First-principles data

| crystal | space group | functional | result |
|---|---|---|---|
| cadmium tellurate | P2/c | r2SCAN shifted to the HSE06 gap | long-wavelength refractive index 1.99; electronic part of the relative permittivity (εel) 3.97; refractive index at 589 nm 2.06; zero-frequency electronic birefringence Δn(0) 0.060; Δn(589 nm) 0.064; threshold energy for direct absorption of 1 per micrometer 3.02 eV |
| Mg3CdO4 | Pmn21 | r2SCAN shifted to the HSE06 gap | long-wavelength refractive index 1.76; electronic part of the relative permittivity (εel) 3.09; refractive index at 589 nm 1.80; zero-frequency electronic birefringence Δn(0) 0.019; Δn(589 nm) 0.023; Abbe coefficient 26 |